DFT results

Q: What does r2SCAN+rVV10 give for tetragonal (P42/nmc) HfO2 (clamped to the polar phase's (101) plane at -1% biaxial strain, in its own lowest orientation)?
A: The effective coordination of Hf atoms is 6.6, the average first-shell bond length of Hf is 2.133 Å, the effective coordination of O atoms is 3.3 and the average first-shell bond length of O is 2.133 Å.